Computed values

DFT-PBE gives Ti2Ta2NbVSi12 [C2] a DOS within ~0.4 eV of E_F of 0.294 states/eV per atom. DFT-r2SCAN gives a Pb substitutional on Ti in TiZrCN [P4/mmm, no. 123] (1/8 substitution) a DOS within ~0.4 eV of E_F of 0.302 states/eV per atom. DFT-PBEsol predicts that PdAuIn8 [C222, no. 21] has a DOS within ~0.4 eV of E_F of 0.465 states/eV per atom. GFN1-xTB (tight binding) predicts that a sheet of Nb3S3TeSe2 (remark: doubtful: the average over energy may be far from the value at the Fermi level itself, and can even change the other way) has a DOS within ~0.4 eV of E_F of 1.075 states/eV per atom. r²SCAN+D3(BJ) gives neutral Hf on the Nb site (site 1 of 2) in Hf2ZrNb2S10 [P1, no. 1] (supercell of 30 atoms) a DOS within ~0.4 eV of E_F of 0.233 states/eV per atom. r²SCAN+rVV10 gives Ta2Mo2S5Se3 [Pm, no. 6] (remark: doubtful) a DOS within ~0.4 eV of E_F of 0.431 states/eV per atom. AM05 gives neutral N in an interstitial position in TiMo2CrB4 [Amm2, no. 38] (supercell of 24 atoms) a DOS within ~0.4 eV of E_F of 0.510 states/eV per atom, a total spin moment per cell of 0.001 Bohr magnetons and a largest local spin magnetic moment μ_spin of 0.001 Bohr magnetons. DFT-PBE predicts that WAu3 [Fm-3m] (remark: doubtful) has a DOS within ~0.4 eV of E_F of 0.888 states/eV per atom. r²SCAN+rVV10 predicts that Sn substituting for Sb in FeSb2 [Pnnm] (6.25% Sn) has a DOS within ~0.4 eV of E_F of 0.492 states/eV per atom. LAK predicts that Pt substituting for Rh (next to 12 Rh) in Ru7Rh3 [P-6m2] (11.1% Pt) has a DOS within ~0.4 eV of E_F of 0.954 states/eV per atom. DFT-PBEsol predicts that a Sn substitutional on Sb in InGaAsSb [R3m, no. 160] (1/7 substitution) has a DOS within ~0.4 eV of E_F of 0.177 states/eV per atom. DFT-PBEsol predicts that Hf5Ga3 [P6_3/mcm, no. 193] has a DOS within ~0.4 eV of E_F of 0.716 states/eV per atom. PBEsol+D3(BJ) predicts that a neutral In vacancy (4-fold site) in CuIn5O8 [F-43m] (28-atom cell) (remark: doubtful) has a DOS within ~0.4 eV of E_F of 0.514 states/eV per atom. DFT-PBEsol predicts that AlB2-type ZrB2 [P6/mmm, no. 191] has a DOS within ~0.4 eV of E_F of 0.090 states/eV per atom. r²SCAN+D3(BJ) predicts that an As substitutional on Te (next to 1 Bi and 2 Sb) in BiSbTe3 [Cm, no. 8] (doped with 16.7% arsenic) has a DOS within ~0.4 eV of E_F of 0.208 states/eV per atom. PW91 gives a neutral Hf vacancy defect in Ti2HfCN2 [P3m1, no. 156] (supercell of 24 atoms) a DOS within ~0.4 eV of E_F of 0.262 states/eV per atom.